DFT results

The (100) surface of NbWGe2Si2 (C2/m) (16.3 Å film) was studied in r2SCAN meta-GGA, where its density of electronic states g(E) within roughly 0.2 eV on either side of the Fermi level equals 0.419 states/eV per atom. A 2D form of 1T-TiSe2 (number of layers: 1) was studied in DFT-LDA, where its density of electronic states g(E) within roughly 0.2 eV on either side of the Fermi level equals 0.301 states/eV per atom. Within PBE+SOC, a 2D form of 2H-NbS2 (thickness of 4 layers) is found to have a density of electronic states g(E) within roughly 0.2 eV on either side of the Fermi level of 0.852 states/eV per atom. WC-type MoN was studied in DFT (PBE), where its density of electronic states g(E) within roughly 0.2 eV on either side of the Fermi level equals 0.560 states/eV per atom and its mean magnitude of the group velocity on the Fermi surface equals 6.143 10⁵ m/s. The (110) face of CsCl-type HgLa (Pm-3m, no. 221) (11.1 Å slab) was studied in DFT (PBEsol), where its density of electronic states g(E) within roughly 0.2 eV on either side of the Fermi level equals 1.102 states/eV per atom. Within optB86b-vdW, a 2D form of WNbS4 (Cm, no. 8) (number of layers: 1) is found to have a density of electronic states g(E) within roughly 0.2 eV on either side of the Fermi level of 0.494 states/eV per atom. Within DFT (PBEsol), the (100) face of MoNb3CN2 (I4mm, no. 107) (6.5 Å slab) (remark: doubtful) is found to have a density of electronic states g(E) within roughly 0.2 eV on either side of the Fermi level of 0.596 states/eV per atom. The (110) face of AlPdHf (F-43m, no. 216) (8.7 Å slab) was studied in DFT (PBEsol), where its density of electronic states g(E) within roughly 0.2 eV on either side of the Fermi level equals 1.042 states/eV per atom. Within PBE+D3(BJ), a 2D form of SnTaS4 (P2/m, no. 10) (thickness of 2 layers) is found to have a density of electronic states g(E) within roughly 0.2 eV on either side of the Fermi level of 0.413 states/eV per atom. Within DFT (PBEsol), the (111) face of BiMg3 (Pm-3m, no. 221) (7.9 Å slab) (remark: doubtful) is found to have a density of electronic states g(E) within roughly 0.2 eV on either side of the Fermi level of 0.469 states/eV per atom. Within DFT (PBE), the (100) face of NiPtGeSi (P2_1, no. 4) (9.7 Å slab) is found to have a density of electronic states g(E) within roughly 0.2 eV on either side of the Fermi level of 0.466 states/eV per atom. Within DFT-LDA, a sheet of HgSnSe3 (P3m1) (1 layer) is found to have a density of electronic states g(E) within roughly 0.2 eV on either side of the Fermi level of 0.371 states/eV per atom. Ga2NiLa (Cmmm, no. 65) was studied in r2SCAN meta-GGA, where its density of electronic states g(E) within roughly 0.2 eV on either side of the Fermi level equals 0.648 states/eV per atom. Within DFT-LDA, the (10-10) face of merenskyite (PdTe2) (14.0 Å slab) is found to have a density of electronic states g(E) within roughly 0.2 eV on either side of the Fermi level of 0.381 states/eV per atom. A 2D form of TiSSe (P3m1, no. 156) (thickness of 2 layers) was studied in PBE+D3(BJ), where its density of electronic states g(E) within roughly 0.2 eV on either side of the Fermi level equals 0.241 states/eV per atom. A slab model of the (010) surface of NiPtSi2 (about 11 Å thick, orientation given in the ordered crystal's axes, with aluminum in place of the outermost silicon) was studied in vdW-DF-cx, where its density of electronic states g(E) within roughly 0.2 eV on either side of the Fermi level equals 0.448 states/eV per atom.